Calculated properties

At the r2SCAN molecular dynamics level, the C PKA in SiC (F-43m) (struck atom bonded to 4 Si, 184 atoms per cell, 0 K, momentum transfer along [0.32 -0.48 1], 26° off the direction to a bonded atom, Si lying 1.7 Å downrange at a lateral offset of 0.8 Å) shows a max. KE of any other atom (E_PKA = 11.9 eV) of 3.3 eV, a max. KE of any other atom (E_PKA = 17.2 eV) of 4.8 eV, a max. KE of any other atom (E_PKA = 20.6 eV) of 5.8 eV, a max. KE of any other atom (E_PKA = 24.8 eV) of 6.8 eV, a max. KE of any other atom (E_PKA = 29.7 eV) of 7.9 eV and a max. KE of any other atom (E_PKA = 35.7 eV) of 9.2 eV.
According to r2SCAN molecular dynamics, the Si PKA in Si3N4 (β-Si3N4 form, 0 K, 182-atom system, knock-on of an atom with 4 bonded N neighbours, aimed 55° away from one and about 3° away from [-1010], initial line of flight missing the N site 3.2 Å ahead by 0.9 Å) has a max. KE of any other atom (E_PKA = 11.9 eV) of 0.9 eV, a max. KE of any other atom (E_PKA = 14.3 eV) of 1.3 eV, a max. KE of any other atom (E_PKA = 17.2 eV) of 1.6 eV, a max. KE of any other atom (E_PKA = 20.6 eV) of 2.1 eV, a max. KE of any other atom (E_PKA = 24.8 eV) of 2.7 eV and a max. KE of any other atom (E_PKA = 29.7 eV) of 3.4 eV.
At the r2SCAN molecular dynamics level, the Al PKA in Al2O3 (corundum phase, 190 atoms, 0 K, recoil atom 6-fold coordinated by O, initial velocity at ≈3° to one of its bonds (toward the partner atom), 3° to the vector toward a coordinating atom and 115° to the c direction, along a line passing 0.1 Å from the O atom 1.9 Å in front) shows a max. KE of any other atom (E_PKA = 11.9 eV) of 5.9 eV, a max. KE of any other atom (E_PKA = 17.2 eV) of 9.4 eV, a max. KE of any other atom (E_PKA = 20.6 eV) of 11.8 eV, a max. KE of any other atom (E_PKA = 24.8 eV) of 14.8 eV, a max. KE of any other atom (E_PKA = 29.7 eV) of 18.4 eV and a max. KE of any other atom (E_PKA = 35.7 eV) of 23.0 eV.
According to r2SCAN molecular dynamics, the Si PKA in Si (Fd-3m) (struck atom bonded to 4 Si, 144 atoms per cell, 0 K, momentum transfer along [0.03 -1 0.37], 43° off the direction to a bonded atom, Si lying 4.3 Å downrange at a lateral offset of 1.2 Å) has a max. KE of any other atom (E_PKA = 6.91 eV) of 2.8 eV, a max. KE of any other atom (E_PKA = 8.29 eV) of 3.0 eV, a max. KE of any other atom (E_PKA = 9.95 eV) of 2.6 eV, a max. KE of any other atom (E_PKA = 11.9 eV) of 2.6 eV, a max. KE of any other atom (E_PKA = 14.3 eV) of 2.3 eV and a max. KE of any other atom (E_PKA = 15.7 eV) of 3.2 eV.